Simulation summary

Task: estimate the PBEsol on HSE06 geometries result for a N atom occupying an O lattice site (NO) in monoclinic zirconia (charge 0, spin 1/2, on the O site with 3 Zr at a mean 2.09 Å, about C1 symmetry, nucleus: N with 3 Zr at 2.12 to 2.20 Å, part of the defect and with the most spin) (remark: this charge is never the stable one).
Answer: isotropic ¹⁴N hfcc 12.3 MHz, ¹⁴N dipolar HFCC A_dip (A∥ = A_iso + 2A_dip) 31.8 MHz, CQ(¹⁴N) 6.12 MHz and site spin magnetisation (Voronoi-cell integration) 0.755 electrons

Task: estimate the HSE06 result for Ge on N's site in wurtzite AlN (P63mc) (charge 0, spin 1/2, about C1 symmetry, nucleus: N with 4 Al at 1.88 to 1.91 Å, 3.14 Å from the atom with the most spin, mean of 2 alike).
Answer: isotropic ¹⁴N hfcc 13.2 MHz, ¹⁴N dipolar HFCC A_dip (A∥ = A_iso + 2A_dip) 3.68 MHz, CQ(¹⁴N) 0.32 MHz, η_EFG 0.35, site spin magnetisation (Voronoi-cell integration) 0.071 electrons and PAW-sphere s spin population of the atom 0.005 electrons

Q: What does r2SCAN on HSE06 geometries give for the vacancy–vacancy complex (VGa–VN) in wurtzite gallium nitride (P6_3mc) (charge +2, spin 1, about Cs symmetry, nucleus: N with 4 Ga at 1.94 to 1.95 Å, 3.0 Å from the atom with the most spin, mean of 2 alike) (remark: in a test radical the isotropic part was over 25% off the all-electron value)?
A: The isotropic ¹⁴N hfcc is 2.20 MHz and the ¹⁴N dipolar HFCC A_dip (A∥ = A_iso + 2A_dip) is 1.14 MHz.

Q: What does PBEsol on HSE06 geometries give for C on N's site next to interstitial O in beta-Si3N4 (P63/m) (charge 0, spin 1/2, on the N site with 3 Si at a mean 1.74 Å, about Cs symmetry, nucleus: N with 3 Si at 1.72 to 1.74 Å, 4.01 Å from the atom with the most spin, mean of 2 alike)?
A: The isotropic ¹⁴N hfcc is 1.14 MHz, the ¹⁴N dipolar HFCC A_dip (A∥ = A_iso + 2A_dip) is 1.76 MHz, the CQ(¹⁴N) is -1.91 MHz and the site spin magnetisation (Voronoi-cell integration) is 0.032 electrons.

Task: estimate the HSE06 result for a Sb atom occupying a Si lattice site (SbSi) in sinoite (disilicon dinitride oxide) (charge 0, spin 1/2, about C1 symmetry, nucleus: N with 2 Si at 1.69 Å and 1 Sb at 2.02 Å, 2.02 Å from the atom with the most spin).
Answer: isotropic ¹⁴N hfcc 52.6 MHz, ¹⁴N dipolar HFCC A_dip (A∥ = A_iso + 2A_dip) 11.7 MHz, CQ(¹⁴N) -2.33 MHz, η_EFG 0.54, site spin magnetisation (Voronoi-cell integration) 0.220 electrons and PAW-sphere s spin population of the atom 0.020 electrons

Q: What does DD-PBE0 on HSE06 geometries give for the N–Zn complex (NO–ZnGa) in IGZO (P2/m) (Ga and Zn ordered in rows, charge +3, spin 1/2, on the O site with 1 Ga and 3 In at a mean 2.15 Å, about C1 symmetry, nucleus: N with 2 O at 1.34 to 1.35 Å and 1 In at 2.28 Å, part of the defect and with the most spin)?
A: The isotropic ¹⁴N hfcc is 41.8 MHz, the ¹⁴N dipolar HFCC A_dip (A∥ = A_iso + 2A_dip) is 38.5 MHz, the CQ(¹⁴N) is 4.79 MHz and the site spin magnetisation (Voronoi-cell integration) is 0.625 electrons.

Task: estimate the r2SCAN on HSE06 geometries result for a N monovacancy (VN) in cubic boron nitride (charge 0, spin 1/2, about D2d symmetry, nucleus: N with 4 B at 1.56 to 1.60 Å, 1.6 Å from the atom with the most spin, mean of 4 alike) (remark: in a test radical the isotropic part was over 25% off the all-electron value).
Answer: isotropic ¹⁴N hfcc -1.95 MHz and ¹⁴N dipolar HFCC A_dip (A∥ = A_iso + 2A_dip) 0.32 MHz

Q: What does DD-PBE0 on HSE06 geometries give for the Al–N complex (AlHf–NO) in monoclinic hafnium oxide (P2_1/c) (charge -1, spin 1/2, on the O site with 3 Hf at a mean 2.08 Å, about C1 symmetry, nucleus: N with 1 Al at 1.99 Å and 2 Hf at 2.17 to 2.20 Å, part of the defect and with the most spin) (remark: this charge is never the stable one)?
A: The isotropic ¹⁴N hfcc is 19.6 MHz, the ¹⁴N dipolar HFCC A_dip (A∥ = A_iso + 2A_dip) is 37.5 MHz, the CQ(¹⁴N) is 6.15 MHz and the site spin magnetisation (Voronoi-cell integration) is 0.874 electrons.

Q: What does PBEsol on HSE06 geometries give for the N–F complex (N_O–F_i) in quartz (silica) (P3_221) (charge +1, spin 1/2, about C1 symmetry, nucleus: N with 1 F at 1.33 Å and 2 Si at 1.84 to 1.85 Å, part of the defect and with the most spin)?
A: The isotropic ¹⁴N hfcc is 21.1 MHz, the ¹⁴N dipolar HFCC A_dip (A∥ = A_iso + 2A_dip) is 36.2 MHz and the site spin magnetisation (Voronoi-cell integration) is 0.669 electrons.

Task: estimate the PBEsol on HSE06 geometries result for a N atom occupying an O lattice site (NO) in rutile tin dioxide (charge +1, spin 1, about Cs symmetry, nucleus: N with 3 Sn at 2.14 to 2.43 Å, part of the defect and with the most spin) (remark: this charge is never the stable one).
Answer: isotropic ¹⁴N hfcc 16.0 MHz, ¹⁴N dipolar HFCC A_dip (A∥ = A_iso + 2A_dip) -16.9 MHz, CQ(¹⁴N) -3.94 MHz and site spin magnetisation (Voronoi-cell integration) 1.456 electrons